{"formula": "gallium zinc oxide (amorphous, 5 Ga per 1 Zn)", "case": "H atom (of a hydroxyl; nearest O at 0.970 and 1.90 Å; its O has Ga at 1.92 Å (which has 5 O), Ga at 2.17 Å (5 O)) at interstitial H (charge -1; as a hydroxyl; nearest metals Ga at 2.3 Å, Ga at 2.3 Å, Zn at 3.0 Å, Ga at 3.0 Å and Ga at 3.1 Å)", "xc": "r²SCAN", "remark": "such values missed their lab check, which had only other elements; a learned potential made the glass; the structure isn't a minimum in HSE06; metals trap two of the electrons", "C_Q(²H) [MHz]": 0.276, "quadrupole asymmetry parameter η": 0.10}
{"formula": "amorphous In-Ga oxide (In:Ga = 1:2)", "case": "H atom (neighbours Ga at 1.58 Å (which has 3 O), In at 2.36 Å (5 O); nearest O at 2.75 and 2.77 Å) at an O vacancy holding one H (charge -1; as H on metal; the missing O was bonded to 2 In and 1 Ga; nearest metals Ga at 1.6 Å, In at 2.4 Å, In at 2.5 Å, Ga at 3.2 Å and Ga at 3.4 Å)", "xc": "LAK on r2SCAN geometries", "remark": "such values missed their lab check, which had only other elements; a learned potential made the glass; metals trap two of the electrons, and in HSE06 such forms are almost never as stable as charge +1; includes a lasting rearrangement of the glass", "C_Q(²H) [MHz]": 0.082, "quadrupole asymmetry parameter η": 0.13}
{"formula": "indium gallium oxide (amorphous, 3 In per 1 Ga)", "case": "H atom (neighbours In at 1.92 Å (which has 5 O), In at 1.94 Å (5 O), In at 2.43 Å (6 O); nearest O at 2.44 and 2.58 Å) at interstitial H (charge -1; as H on metal; nearest metals In at 1.9 Å, In at 1.9 Å, In at 2.4 Å, In at 3.1 Å and In at 3.2 Å)", "xc": "r²SCAN", "remark": "such values missed their lab check, which had only other elements; a learned potential made the glass; usually not the lowest form at this charge", "C_Q(²H) [MHz]": 0.049, "quadrupole asymmetry parameter η": 0.41}
{"formula": "amorphous Ga-Zn oxide (Ga:Zn = 2:1)", "case": "H atom (of a hydroxyl; nearest O at 0.977 and 2.31 Å; its O has Ga at 1.89 Å (which has 4 O), Zn at 2.15 Å (4 O), Zn at 2.15 Å (5 O)) at interstitial H (charge +1; as a hydroxyl; nearest metals Ga at 2.3 Å, Zn at 2.6 Å, Zn at 2.6 Å, Ga at 3.1 Å and Zn at 3.1 Å)", "xc": "HSE06 on r2SCAN geometries", "remark": "such values missed their lab check, which had only other elements; a learned potential made the glass", "C_Q(²H) [MHz]": 0.265, "quadrupole asymmetry parameter η": 0.08}
{"formula": "amorphous In-Zn oxide (In:Zn = 5:1)", "case": "H atom (neighbours In at 1.83 Å (which has 4 O), In at 2.20 Å (5 O); nearest O at 2.75 and 2.78 Å) at an O vacancy holding one H (charge +1; as H on metal; the missing O was bonded to 3 In; nearest metals In at 2.0 Å, In at 2.3 Å, In at 2.3 Å, Zn at 3.0 Å and In at 3.4 Å)", "xc": "HSE06 on r2SCAN geometries", "remark": "such values missed their lab check, which had only other elements; a learned potential made the glass", "C_Q(²H) [MHz]": 0.047, "quadrupole asymmetry parameter η": 0.46}
{"formula": "a-In–Ga–Zn–O with cation ratio In:Ga:Zn = 1:1:2", "case": "H atom (of a hydroxyl; nearest O at 1.038 and 1.48 Å; its O has Ga at 1.90 Å (which has 4 O), In at 2.22 Å (6 O), In at 2.47 Å (6 O)) at interstitial H (charge -1; as a hydroxyl; nearest metals Ga at 2.3 Å, Ga at 2.4 Å, In at 2.8 Å, In at 2.8 Å and Zn at 2.9 Å)", "xc": "HSE06 on r2SCAN geometries", "remark": "such values missed their lab check, which had only other elements; a learned potential made the glass; it may ionize in a larger cell; metals trap two of the electrons, and in HSE06 such forms are almost never as stable as charge +1; includes a lasting rearrangement of the glass", "C_Q(²H) [MHz]": 0.118, "quadrupole asymmetry parameter η": 0.23}
{"formula": "amorphous In-Ga oxide (In:Ga = 1:1)", "case": "H atom (neighbours Ga at 1.65 Å (which has 3 O), Ga at 1.75 Å (4 O); nearest O at 2.49 and 2.52 Å; H at 2.28 Å) at an O vacancy holding two H (charge 0; as two H on metals; the missing O was bonded to 3 Ga; nearest metals Ga at 1.6 Å, Ga at 2.1 Å, Ga at 2.4 Å, In at 3.3 Å and Ga at 3.4 Å)", "xc": "HSE06 on r2SCAN geometries", "remark": "such values missed their lab check, which had only other elements; a learned potential made the glass; includes a lasting rearrangement of the glass", "C_Q(²H) [MHz]": 0.102, "quadrupole asymmetry parameter η": 0.04}
{"formula": "amorphous In-Ga-Zn oxide (In:Ga:Zn = 4:1:1)", "case": "H atom (neighbours Zn at 1.64 Å (which has 3 O), In at 2.06 Å (6 O); nearest O at 2.56 and 2.63 Å; H at 2.09 Å) at an O vacancy holding two H (charge 0; as two H on metals; the missing O was bonded to 3 In and 1 Zn; nearest metals In at 2.2 Å, Zn at 2.2 Å, In at 2.3 Å, In at 2.5 Å and Ga at 3.2 Å)", "xc": "r²SCAN", "remark": "such values missed their lab check, which had only other elements; a learned potential made the glass", "C_Q(²H) [MHz]": 0.047, "quadrupole asymmetry parameter η": 0.50}
{"formula": "amorphous In2O3", "case": "H atom (of a hydroxyl; nearest O at 0.969 and 2.34 Å; its O has In at 2.35 Å (which has 7 O), In at 2.43 Å (5 O), In at 2.46 Å (5 O)) at interstitial H (charge -1; as a hydroxyl; nearest metals In at 2.6 Å, In at 2.7 Å, In at 2.8 Å, In at 2.8 Å and In at 2.9 Å)", "xc": "r²SCAN", "remark": "such values missed their lab check, which had only other elements; a learned potential made the glass; metals trap two of the electrons, and in HSE06 such forms are almost never as stable as charge +1; includes a lasting rearrangement of the glass", "C_Q(²H) [MHz]": 0.298, "quadrupole asymmetry parameter η": 0.03}
{"formula": "amorphous InGaZnO4 quenched at 3 K/ps", "case": "H atom (of a hydroxyl; nearest O at 1.021 and 1.56 Å; its O has Ga at 1.95 Å (which has 4 O), Zn at 2.05 Å (4 O), Zn at 2.11 Å (4 O)) at an O vacancy holding two H (charge +2; as one H on metal and a hydroxyl; the missing O was bonded to 2 In and 2 Zn; nearest metals In at 2.1 Å, In at 2.1 Å, Zn at 2.2 Å, Zn at 2.5 Å and Ga at 3.4 Å)", "xc": "HSE06 on r2SCAN geometries", "remark": "such values missed their lab check, which had only other elements; a learned potential made the glass", "C_Q(²H) [MHz]": 0.147, "quadrupole asymmetry parameter η": 0.06}
{"formula": "indium zinc oxide (amorphous, 1 In per 5 Zn)", "case": "H atom (of a hydroxyl; nearest O at 1.025 and 1.49 Å; its O has Zn at 1.94 Å (which has 4 O), In at 2.02 Å (4 O)) at an O vacancy holding two H (charge +2; as one H on metal and a hydroxyl; the missing O was bonded to 2 In and 2 Zn; nearest metals Zn at 1.9 Å, Zn at 1.9 Å, In at 2.6 Å, In at 2.9 Å and Zn at 3.3 Å)", "xc": "HSE06 on r2SCAN geometries", "remark": "such values missed their lab check, which had only other elements; a learned potential made the glass", "C_Q(²H) [MHz]": 0.142, "quadrupole asymmetry parameter η": 0.21}
{"formula": "a-In–Ga–Zn–O with cation ratio In:Ga:Zn = 3:1:1", "case": "H atom (of a hydroxyl; nearest O at 1.023 and 1.45 Å; its O has Ga at 1.88 Å (which has 4 O), Zn at 2.15 Å (5 O), In at 2.32 Å (6 O)) at interstitial H (charge +1; as a hydroxyl; nearest metals In at 2.5 Å, Ga at 2.6 Å, Zn at 2.6 Å, In at 2.6 Å and In at 2.7 Å)", "xc": "HSE06 on r2SCAN geometries", "remark": "such values missed their lab check, which had only other elements; a learned potential made the glass", "C_Q(²H) [MHz]": 0.141, "quadrupole asymmetry parameter η": 0.05}
{"formula": "a-In–Ga–Zn–O with cation ratio In:Ga:Zn = 1:4:1", "case": "H atom (neighbours In at 1.84 Å (which has 5 O), Zn at 1.92 Å (3 O); nearest O at 2.73 and 2.75 Å) at an O vacancy holding one H (charge -1; as H on metal; the missing O was bonded to 1 In, 2 Ga and 1 Zn; nearest metals Zn at 2.1 Å, In at 2.2 Å, Ga at 2.2 Å, Ga at 2.8 Å and Zn at 3.1 Å)", "xc": "LAK on r2SCAN geometries", "remark": "such values missed their lab check, which had only other elements; a learned potential made the glass; it may ionize in a larger cell; metals trap two of the electrons, and in HSE06 such forms are almost never as stable as charge +1", "C_Q(²H) [MHz]": 0.050, "quadrupole asymmetry parameter η": 0.19}
{"formula": "a-In–Ga–Zn–O with cation ratio In:Ga:Zn = 3:2:1", "case": "H atom (of a hydroxyl; nearest O at 0.973 and 2.18 Å; its O has Ga at 1.96 Å (which has 4 O), In at 2.17 Å (6 O)) at interstitial H (charge -1; as a hydroxyl; nearest metals Ga at 2.5 Å, In at 2.6 Å, Zn at 2.6 Å, Zn at 3.0 Å and In at 3.1 Å)", "xc": "r²SCAN", "remark": "such values missed their lab check, which had only other elements; a learned potential made the glass; it may ionize in a larger cell; metals trap two of the electrons, and in HSE06 such forms are almost never as stable as charge +1; includes a lasting rearrangement of the glass", "C_Q(²H) [MHz]": 0.279, "quadrupole asymmetry parameter η": 0.05}
{"formula": "a-In–Ga–Zn–O with cation ratio In:Ga:Zn = 1:2:1", "case": "H atom (neighbours Ga at 1.60 Å (which has 3 O), Zn at 1.96 Å (3 O); nearest O at 2.67 and 2.73 Å) at an O vacancy holding one H (charge -1; as H on metal; the missing O was bonded to 1 In, 1 Ga and 1 Zn; nearest metals Ga at 1.8 Å, Zn at 2.1 Å, In at 2.6 Å, Zn at 3.0 Å and Ga at 3.2 Å)", "xc": "LAK on r2SCAN geometries", "remark": "such values missed their lab check, which had only other elements; a learned potential made the glass; it may ionize in a larger cell; metals trap two of the electrons, and in HSE06 such forms are almost never as stable as charge +1", "C_Q(²H) [MHz]": 0.079, "quadrupole asymmetry parameter η": 0.10}
{"formula": "a-In–Ga–Zn–O with cation ratio In:Ga:Zn = 2:1:3", "case": "H atom (of a hydroxyl; nearest O at 0.977 and 1.97 Å; its O has Zn at 2.01 Å (which has 4 O), In at 2.24 Å (4 O)) at interstitial H (charge -1; as a hydroxyl; nearest metals Zn at 2.5 Å, In at 2.7 Å, Zn at 2.7 Å, Zn at 2.8 Å and In at 3.1 Å)", "xc": "HSE06 on r2SCAN geometries", "remark": "such values missed their lab check, which had only other elements; a learned potential made the glass; metals trap two of the electrons, and in HSE06 such forms are almost never as stable as charge +1; includes a lasting rearrangement of the glass", "C_Q(²H) [MHz]": 0.262, "quadrupole asymmetry parameter η": 0.02}
{"formula": "amorphous Ga-Zn oxide (Ga:Zn = 1:1)", "case": "H atom (of a hydroxyl; nearest O at 0.966 and 2.74 Å; its O has Ga at 1.88 Å (which has 4 O), Zn at 2.00 Å (5 O)) at interstitial H (charge +1; as a hydroxyl; nearest metals Ga at 2.4 Å, Zn at 2.4 Å, Ga at 3.0 Å, Zn at 3.1 Å and Zn at 3.5 Å)", "xc": "HSE06 on r2SCAN geometries", "remark": "such values missed their lab check, which had only other elements; a learned potential made the glass", "C_Q(²H) [MHz]": 0.306, "quadrupole asymmetry parameter η": 0.06}
{"formula": "a-In–Ga–Zn–O with cation ratio In:Ga:Zn = 3:1:2", "case": "H atom (neighbours Ga at 1.73 Å (which has 4 O), In at 1.92 Å (4 O), In at 2.35 Å (6 O); nearest O at 2.28 and 2.37 Å) at interstitial H (charge -1; as H on metal; nearest metals Ga at 1.7 Å, In at 1.9 Å, In at 2.3 Å, Zn at 3.2 Å and Ga at 3.5 Å)", "xc": "HSE06 on r2SCAN geometries", "remark": "such values missed their lab check, which had only other elements; a learned potential made the glass; usually not the lowest form at this charge", "C_Q(²H) [MHz]": -0.043, "quadrupole asymmetry parameter η": 0.87}
{"formula": "a-In–Ga–Zn–O with cation ratio In:Ga:Zn = 1:3:6", "case": "H atom (of a hydroxyl; nearest O at 0.974 and 1.82 Å; its O has Zn at 1.95 Å (which has 4 O), Zn at 2.02 Å (4 O), Zn at 2.30 Å (5 O)) at interstitial H (charge -1; as a hydroxyl; nearest metals Zn at 2.6 Å, Zn at 2.6 Å, Zn at 2.6 Å, Ga at 2.7 Å and Zn at 2.7 Å)", "xc": "r²SCAN", "remark": "such values missed their lab check, which had only other elements; a learned potential made the glass; metals trap two of the electrons, and in HSE06 such forms are almost never as stable as charge +1; includes a lasting rearrangement of the glass", "C_Q(²H) [MHz]": 0.259, "quadrupole asymmetry parameter η": 0.06}
{"formula": "amorphous In-Ga-Zn oxide (In:Ga:Zn = 2:1:2)", "case": "H atom (neighbours Zn at 1.65 Å (which has 3 O), Zn at 1.69 Å (3 O); nearest O at 2.43 and 2.76 Å) at an O vacancy holding one H (charge -1; as H on metal; the missing O was bonded to 2 In and 2 Zn; nearest metals In at 2.0 Å, Zn at 2.0 Å, In at 2.1 Å, Zn at 2.3 Å and Ga at 3.4 Å)", "xc": "r²SCAN", "remark": "such values missed their lab check, which had only other elements; a learned potential made the glass; it may ionize in a larger cell; metals trap two of the electrons, and in HSE06 such forms are almost never as stable as charge +1", "C_Q(²H) [MHz]": 0.072, "quadrupole asymmetry parameter η": 0.24}
{"formula": "indium gallium oxide (amorphous, 2 In per 1 Ga)", "case": "H atom (of a hydroxyl; nearest O at 1.022 and 1.49 Å; its O has Ga at 1.99 Å (which has 5 O), Ga at 2.01 Å (6 O), In at 2.31 Å (6 O)) at interstitial H (charge +1; as a hydroxyl; nearest metals Ga at 2.4 Å, Ga at 2.4 Å, Ga at 2.4 Å, In at 2.8 Å and In at 2.9 Å)", "xc": "HSE06 on r2SCAN geometries", "remark": "such values missed their lab check, which had only other elements; a learned potential made the glass", "C_Q(²H) [MHz]": 0.142, "quadrupole asymmetry parameter η": 0.11}
{"formula": "a-In–Ga–Zn–O with cation ratio In:Ga:Zn = 10:1:1", "case": "H atom (neighbours In at 1.82 Å (which has 5 O), In at 1.99 Å (4 O); nearest O at 2.60 and 2.66 Å) at an O vacancy with one H 2.6 Å away (charge -1; as H on metal; the missing O was bonded to 3 In; the metals nearest to the vacant site are In at 1.9 Å, In at 2.2 Å, In at 2.3 Å, In at 2.9 Å and Zn at 3.2 Å)", "xc": "r²SCAN", "remark": "such values missed their lab check, which had only other elements; a learned potential made the glass; it may ionize in a larger cell; metals trap two of the electrons, and in HSE06 such forms are almost never as stable as charge +1", "C_Q(²H) [MHz]": 0.061, "quadrupole asymmetry parameter η": 0.23}
{"formula": "a-In–Ga–Zn–O with cation ratio In:Ga:Zn = 5:1:6", "case": "H atom (of a hydroxyl; nearest O at 0.991 and 1.80 Å; its O has Zn at 1.96 Å (which has 4 O), Ga at 2.15 Å (5 O), In at 2.31 Å (5 O)) at interstitial H (charge -1; as a hydroxyl; nearest metals Ga at 2.4 Å, In at 2.5 Å, Ga at 2.5 Å, Zn at 2.6 Å and Zn at 2.6 Å)", "xc": "r²SCAN", "remark": "such values missed their lab check, which had only other elements; a learned potential made the glass; it may ionize in a larger cell; metals trap two of the electrons, and in HSE06 such forms are almost never as stable as charge +1; includes a lasting rearrangement of the glass", "C_Q(²H) [MHz]": 0.218, "quadrupole asymmetry parameter η": 0.04}